{"compound": "ordered Zr0.5Ti0.5Si", "space_group": "Pmc2_1", "method": "DFT (PBEsol)", "phonon-limited resistivity at 300 K [μΩ cm]": 22}
{"compound": "Zr6CSb", "space_group": "R-3", "method": "DFT (r2SCAN)", "phonon-limited resistivity at 300 K [μΩ cm]": 63}